First-principles data

Nb at the Σ5 (310)[001] symmetric tilt grain boundary in fcc Cu, one solute atom per 0.81 nm² / DFT-r2SCAN (remark: not checked against measurements) / free-surface segregation energy from a substitutional site in bulk Cu (negative if bound) (solute left where the cleavage finds it) 0.37 eV
hafnium at the coincidence interface joining the (111) face of copper to the tantalum-terminated (0001) face of trigonal Ta2N, 1 solute per 0.72 nm², 13:9 surface unit cell match, twist angle 13.9°, Ta2N strain -1.2% and -1.2% / DFT-r2SCAN (remark: not checked against measurements; an idealized interface, with no sites tried inside the Ta2N; the conductor would break within itself first) / free-surface segregation energy from a substitutional site in bulk Cu (negative if bound) (solute on the Ta2N fracture surface) 0.14 eV